Q: What does rev-vdW-DF2 give for W substituting for one Mo atom in the first layer of the Mo(110) surface (remark: this method missed its lab check on pure metals)?
A: The E_f(W_Mo) with respect to solid W and Mo is 0.16 eV and the energy of the impurity at this site relative to the same kind of site 4.4 Å deep (negative means more stable here) is 0.17 eV.

Q: What does HSE06 on r2SCAN+rVV10 geometries give for non-polar orthorhombic (Pbcn) Hf0.5Zr0.5O2 with Y on 3.12% of the cation sites and Ta on 3.12% of the cation sites (stress-free, one quasi-random Hf15Zr15YTaO64 cell) (remark: not checked against measurements)?
A: The theoretical band gap Eg (counting any defect levels) is 5.9 eV.